With AM05, we obtain for trigonal PtCuAl3 in P3m1 a density of electronic states g(E) within roughly 0.2 eV on either side of the Fermi level of 0.200 states/eV per atom.

With HSE12s, we obtain for the (11-20) surface of SrAu2Ga2Sn in P-3m1 (4.5 Å film) a density of electronic states g(E) within roughly 0.2 eV on either side of the Fermi level of 0.442 states/eV per atom.

With HSE06 hybrid DFT, we obtain for the (110) surface plane of tetragonal BaYPt2 in P4/mmm (10.1 Å film) (remark: doubtful) a density of electronic states g(E) within roughly 0.2 eV on either side of the Fermi level of 0.423 states/eV per atom.

Calculations on the (001) surface plane of tetragonal Mg8Ga in I4/mmm (4.4 Å film) with DFT (PBEsol) yield a density of electronic states g(E) within roughly 0.2 eV on either side of the Fermi level of 0.726 states/eV per atom.